r²SCAN predicts that La₂Ni (No. 189) has a DOS(EF) of 1.10 per eV per atom. r²SCAN gives LiMgHf₂Rh₄ (No. 166) a DOS(EF) of 0.34 per eV per atom. r²SCAN gives ZrPdZn₁₁ (No. 12) a DOS(EF) of 0.26 per eV per atom. r²SCAN predicts that SrPt2SnGe (P4/nmm) has a DOS(EF) of 0.41 per eV per atom. r²SCAN gives Ba₂CaMg (No. 44) a DOS(EF) of 0.77 per eV per atom. r²SCAN predicts that Ti₆Mn₅Ir (No. 71) has a DOS(EF) of 0.65 per eV per atom. r²SCAN gives ordered Ta₀.₅Nb₀.₅Cr₂ (No. 216) a DOS(EF) of 0.89 per eV per atom. r²SCAN predicts that AgZn11Ga17 (Cm) has a DOS(EF) of 0.30 per eV per atom. r²SCAN gives Ti2FeNiIr2In2 (P-4m2) a DOS(EF) of 0.49 per eV per atom. r²SCAN predicts that LaCu₄Zn₂ (No. 139) has a DOS(EF) of 0.40 per eV per atom. r²SCAN predicts that La₃PtIn (No. 11) has a DOS(EF) of 1.04 per eV per atom. r²SCAN+rVV10 gives Ba2AuZrS5 (Cmc21) a DOS(EF) of 0.16 per eV per atom.